Calculated properties

We ran r2SCAN+rVV10 on monoclinic Ba2GaAsO in #11 and found that its conduction-band effective mass is 0.23 m₀.
We ran r2SCAN on K2CaCu6O2(AsO4)4 in C2 and found that its conduction-band effective mass is 6.20 m₀.
When tetragonal Rb2Pa2O5F2 in #139 is calculated with r2SCAN, the conduction-band effective mass is 15.00 m₀.
When Rb8I4Br3Cl in R-3m is calculated with r2SCAN+rVV10, the conduction-band effective mass is 0.38 m₀.
We ran r2SCAN+rVV10 on K2Bi2US6 in C2/m and found that its conduction-band effective mass is 20.00 m₀.
We ran r2SCAN on Eu4CmO(BO3)3 in Cm and found that its conduction-band effective mass is 0.88 m₀.
When MgTeO3 in Pnma is calculated with r2SCAN, the conduction-band effective mass is 1.20 m₀.
We ran r2SCAN+rVV10 on triclinic C4H13NO6P2Zn in #2 and found that its conduction-band effective mass is 1.10 m₀.
When monoclinic Cs6Br5Cl in #12 is calculated with r2SCAN+rVV10, the conduction-band effective mass is 0.39 m₀.
We ran r2SCAN on hexagonal Cs3Ga2F9 in #194 and found that its conduction-band effective mass is 0.54 m₀.
When triclinic ZnVF6 in #2 is calculated with r2SCAN+U, the conduction-band effective mass is 14.00 m₀.
We ran r2SCAN on rhombohedral Cu3TeS3F in #160 and found that its conduction-band effective mass is 0.54 m₀.
When CaMg2F6 in C2/m is calculated with r2SCAN, the conduction-band effective mass is 0.60 m₀.
When KTbTe4 in P4/nbm is calculated with r2SCAN+rVV10, the conduction-band effective mass is 0.58 m₀.
When YCu3Te3 in R-3 is calculated with r2SCAN, the conduction-band effective mass is 0.72 m₀.
We ran r2SCAN on GdMo2SbO9 in C2/c and found that its conduction-band effective mass is 3.10 m₀.